DFT results

Compound; Space group; System; Functional; Remark; Result
V4Si; R-3, No. 148; -; DFT (r2SCAN); -; net spin moment 0.00 Bohr magnetons per atom
ScNiSi2; Cmcm; (110) surface, no spin; DFT (r2SCAN); -; work function Φ 3.73 eV
Au4TiLa2O2; I4/mmm, No. 139; -; DFT (r2SCAN); the magnetic order is undecided; "largest site-resolved magnetic moment 0.74 Bohr magnetons; saturation magnetization 0.00 T; modulus of the electron spin polarization P(E_F) 0.00 %; min(E_non-FM) − E_FM -11 meV per magnetic atom"
WFrCl7; P21, No. 4; -; DFT (r2SCAN); -; net spin moment 0.00 Bohr magnetons per atom